Computed values

formula  symmetry  system  method  remark  result  experimental value
orthorhombic CaPt4Si2  Pnma  -  DFT (r2SCAN)  -  bulk modulus B 131 GPa  -
trigonal Fe5Si  P-3m1  element: Fe  r2SCAN, calibrated  -  Mössbauer isomer shift (IS) of iron-57 0.11 mm/s  -
monoclinic Hf6CN2  C2/m  -  DFT (r2SCAN)  -  bulk modulus B 175 GPa  -
WOs3  P63/mmc  -  r2SCAN+rVV10  -  G 240 GPa; Young's modulus 601 GPa  -
orthorhombic NdNiAl2  Cmcm  -  DFT (r2SCAN)  -  bulk modulus B 88 GPa  -
CsCl-type YCd  -  -  RPA on RPBE's orbitals, for r2SCAN's lowest face  -  surface formation energy calculated within the random-phase approximation (RPA) 1.19 J m-2  -
monoclinic V2O2(OH)3  Cm  -  hybrid DFT (HSE06)  -  calculated direct band gap 2.41 eV  -
tetragonal BaPtAuSn2  P4/nmm  -  RPBE  -  hydrogen adsorption energy calculated with the RPBE functional -0.02 eV  -
orthorhombic Ba2Zn5Ge3  Ibam  -  r2SCAN+rVV10  -  G 38 GPa; Young's modulus 95 GPa  -
orthorhombic Ti4CuN2  Cmcm  -  DFT (r2SCAN)  -  net spin moment 0.00 μ_B/atom  -
cubic HfSiO4  F-43m  -  DFT (r2SCAN)  -  calculated Eg 5.35 eV  HfSiO4 (amorphous): band gap = 6.0 eV
orthorhombic MgHf2N3  Pnma  -  DFT (r2SCAN)  87% if the elements aren't told apart  percentage of total facet area from the dominant form in the equilibrium morphology 52.9 %  -